Computed values

IrVO5 [C2/c]; HSE; theoretical minimum direct energy gap 1.33 eV
tetragonal EuLi2SiS4 [#121]; HSE; theoretical minimum direct energy gap 2.63 eV